DFT results

## VCs3O3S (P21/m, no. 11)
r2SCAN+rVV10 results
per-atom electron population of the occupied S(3p) states: 5.1
occupied S 3p band centre relative to the VBM: -0.68 eV